trigonal TaW2 (P-3m1) | DFT-PBEsol | rise of pressure for each kelvin at fixed volume and 300 K by PBEsol: 4.09 MPa/K | absolute value of the mean linear thermal expansion at 300 K by PBEsol: 4.8 10⁻⁶/K
rhombohedral YThSbP (R3m) | DFT-PBEsol | rise of pressure for each kelvin at fixed volume and 300 K by PBEsol: 2.16 MPa/K | absolute value of the change of pressure for each kelvin at fixed volume and 300 K by PBEsol: 2.16 MPa/K
tetragonal BeSi2As2 (I4_1/amd) | DFT-PBEsol | rise of pressure for each kelvin at fixed volume and 300 K by PBEsol: 0.95 MPa/K
tetragonal PrOs2Si2 (I4/mmm) | DFT-PBEsol | rise of pressure for each kelvin at fixed volume and 300 K by PBEsol: 3.12 MPa/K | absolute value of the mean linear thermal expansion at 300 K by PBEsol: 6.6 10⁻⁶/K
Li3NdBi2 (P-3m1) | DFT-PBEsol | rise of pressure for each kelvin at fixed volume and 300 K by PBEsol: 2.51 MPa/K | adiabatic warming under pressure at 300 K by PBEsol: 11.3 K/GPa
cubic BeO (F-43m) | DFT-PBEsol | rise of pressure for each kelvin at fixed volume and 300 K by PBEsol: 3.01 MPa/K | absolute value of the mean linear thermal expansion at 300 K by PBEsol: 4.8 10⁻⁶/K
hexagonal ThB2 (P6/mmm) | DFT-PBEsol | rise of pressure for each kelvin at fixed volume and 300 K by PBEsol: 2.95 MPa/K
orthorhombic LiHg2Cd (Cmcm) | DFT-PBEsol | rise of pressure for each kelvin at fixed volume and 300 K by PBEsol: 4.85 MPa/K
AlB2-type ZrB2 (P6/mmm) | DFT-PBEsol | rise of pressure for each kelvin at fixed volume and 300 K by PBEsol: 3.56 MPa/K | absolute value of the mean linear thermal expansion at 300 K by PBEsol: 4.9 10⁻⁶/K
TiP-type ZrAs (P6_3/mmc) | DFT-PBEsol | rise of pressure for each kelvin at fixed volume and 300 K by PBEsol: 3.04 MPa/K
LiAg (Pnma) | DFT-PBEsol | rise of pressure for each kelvin at fixed volume and 300 K by PBEsol: 3.48 MPa/K
tetragonal ScNi4H4 (I4/m) | DFT-PBEsol | rise of pressure for each kelvin at fixed volume and 300 K by PBEsol: 7.18 MPa/K
half-Heusler ZrNiBi | DFT-PBEsol | rise of pressure for each kelvin at fixed volume and 300 K by PBEsol: 4.16 MPa/K | absolute value of the change of pressure for each kelvin at fixed volume and 300 K by PBEsol: 4.16 MPa/K
alpha-RuP4 | DFT-PBEsol | rise of pressure for each kelvin at fixed volume and 300 K by PBEsol: 2.55 MPa/K | absolute value of the mean linear thermal expansion at 300 K by PBEsol: 5.3 10⁻⁶/K
half-Heusler ZrIrAs (F-43m) | DFT-PBEsol | rise of pressure for each kelvin at fixed volume and 300 K by PBEsol: 3.49 MPa/K | absolute value of the change of pressure for each kelvin at fixed volume and 300 K by PBEsol: 3.49 MPa/K
TaH2 (P63mc) | DFT-PBEsol | rise of pressure for each kelvin at fixed volume and 300 K by PBEsol: 2.93 MPa/K | absolute value of the mean linear thermal expansion at 300 K by PBEsol: 5.4 10⁻⁶/K
MgAl2S4 (I-42m) | DFT-PBEsol | rise of pressure for each kelvin at fixed volume and 300 K by PBEsol: 0.76 MPa/K
monoclinic NbSb2 (C2/m) | DFT-PBEsol | rise of pressure for each kelvin at fixed volume and 300 K by PBEsol: 2.48 MPa/K | absolute value of the mean linear thermal expansion at 300 K by PBEsol: 7.9 10⁻⁶/K
orthorhombic ScHfNi2H6 (Amm2) | DFT-PBEsol | rise of pressure for each kelvin at fixed volume and 300 K by PBEsol: 3.84 MPa/K
rhombohedral ordered Y2Se1.5S1.5 (R32) | DFT-PBEsol | rise of pressure for each kelvin at fixed volume and 300 K by PBEsol: 1.26 MPa/K | absolute value of the change of pressure for each kelvin at fixed volume and 300 K by PBEsol: 1.26 MPa/K
hexagonal ScSiB (P-6m2) | DFT-PBEsol | rise of pressure for each kelvin at fixed volume and 300 K by PBEsol: 3.58 MPa/K
DyTaOs2 (Fm-3m) | DFT-PBEsol | rise of pressure for each kelvin at fixed volume and 300 K by PBEsol: 4.32 MPa/K | absolute value of the mean linear thermal expansion at 300 K by PBEsol: 6.4 10⁻⁶/K
tetragonal AlGe3Si6 (I-4m2) | DFT-PBEsol | rise of pressure for each kelvin at fixed volume and 300 K by PBEsol: 0.59 MPa/K
CuPt-ordered InSb0.5As0.5 (R3m) | DFT-PBEsol | rise of pressure for each kelvin at fixed volume and 300 K by PBEsol: 0.77 MPa/K
tetragonal PaRe2 (I4_1/amd) | DFT-PBEsol | rise of pressure for each kelvin at fixed volume and 300 K by PBEsol: 3.38 MPa/K | absolute value of the mean linear thermal expansion at 300 K by PBEsol: 4.7 10⁻⁶/K
tetragonal NbBeB (I4_1md) | DFT-PBEsol | rise of pressure for each kelvin at fixed volume and 300 K by PBEsol: 3.75 MPa/K
orthorhombic AcPt (Pnma) | DFT-PBEsol | rise of pressure for each kelvin at fixed volume and 300 K by PBEsol: 2.85 MPa/K | absolute value of the change of pressure for each kelvin at fixed volume and 300 K by PBEsol: 2.85 MPa/K
wurtzite BP (P6_3mc) | DFT-PBEsol | rise of pressure for each kelvin at fixed volume and 300 K by PBEsol: 1.45 MPa/K | absolute value of the mean linear thermal expansion at 300 K by PBEsol: 2.9 10⁻⁶/K
monoclinic NbP2 (C2/m) | DFT-PBEsol | rise of pressure for each kelvin at fixed volume and 300 K by PBEsol: 2.54 MPa/K